Crystal & Space group & System & Theory & Result \\
\hline
trigonal BaPtTeS$_{6}$ & P$\bar{3}$1m & - & MS0 & E$_{form}$ -0.4 eV atom⁻¹ \\
SrNi2Ga2 & P4/nmm & - & MACE-MPA-0 (machine-learned potential) & V/N 18 Å³ per atom \\
trigonal In$_{2}$Al$_{4}$N$_{5}$Sb & P3m1 & - & r2SCAN & average DOS within approximately ±0.4 eV of the Fermi level 0.105 states/eV per atom \\
PdAgBr6 & C2/m & +1.5% biaxial strain in the (001) plane & r2SCAN+D3(BJ) & lattice parameter along the a axis 6.669 Å; b-axis length 10.90 Å; unit cell dimension c 6.668 Å; mass per unit volume 4.940 g/cc; avg. NN distance r$_{NN}$ 2.513 Å; minimum first-shell distance around Pd 2.493 Å \\